| crystal | symmetry | system | functional | remark | substitution energy E_sub [eV] |
|---|---|---|---|---|---|
| In2Au2Sn | P-3m1 | Ga substituting for Au, 1 in 12 | hybrid DFT (HSE06) | doubtful: it includes the strain energy of another functional's geometry | 0.49 |
| Mn3Si | Fm-3m | Li substituting for Si, 1 in 8 | DFT (r2SCAN) | doubtful: the cells may be in different spin or electronic states, so their differences needn't come from the stated change | 2.44 |
| Sc5InAl2 | I4/mcm | Ti substituting for Sc (6-fold site), 1 in 20 | DFT (PBEsol) | - | 0.53 |
| SrSc2Te4 | P21/m | Ag-for-Sr substitution (Ag_Sr), site fraction 1/4 | BEEF-vdW | doubtful: it includes the strain energy of another functional's geometry | 3.88 |
| Li3SrNb4O12 | Im-3 | N-for-O substitution (N_O), site fraction 1/24 | SevenNet-0 (machine-learned potential) | - | 2.96 |
| Li2ScRhO4 | P2/m | Co substituting for Li (site 2 of 2), 1 in 8 | DFT (PBEsol) | - | 4.03 |
| SrSnS3 | R-3 | Sb-for-Sn substitution (Sb_Sn), site fraction 1/6 | hybrid DFT (HSE06) | - | 1.18 |
| chalcopyrite CuInTe2 | - | Bi-for-Cu substitution (Bi_Cu), site fraction 1/8 | optB88-vdW | doubtful: it includes the strain energy of another functional's geometry | 1.74 |
| Mg2Cd2ZnS5 | Imm2 | Te-for-S substitution (Te_S) (site 5 of 5), site fraction 1/15 | MACE-MPA-0 (machine-learned potential) | - | 1.12 |
| Ca6YSe8 | I4/mmm | Cd-for-Ca substitution (Cd_Ca), site fraction 1/12 | r²SCAN+SOC | doubtful: it includes the strain energy of another functional's geometry | 3.54 |
| Sc2IrAl | Fm-3m | Ta substituting for Sc, 1 in 16 | hybrid DFT (HSE06) | - | 1.19 |
| Y6Pt13Ga4 | Im-3m | Ag-for-Pt substitution (Ag_Pt) (6-fold site), site fraction 1/26 | PET-MAD-S 1.6 (machine-learned potential) | - | 2.34 |
| Ta2Nb4As3P3 | Cm | vanadium-for-Nb substitution (site 1 of 4), site fraction 1/12 | DFT (r2SCAN) | - | 0.64 |
| Mg3YRhNi7 | Cm | Ca-for-Mg substitution (Ca_Mg) (next to 1 Mg, 9 Ni, 3 Rh and 3 Y), site fraction 1/9 | r²SCAN+SOC | doubtful: it includes the strain energy of another functional's geometry | 0.11 |
| ZnTiSiO5 | Cc | Al substituting for Zn, 1 in 4 | hybrid DFT (HSE06) | - | -2.31 |
| L12 TiPd3 | Pm-3m | Li substituting for Pd, 1 in 24 | r²SCAN+SOC | - | 1.03 |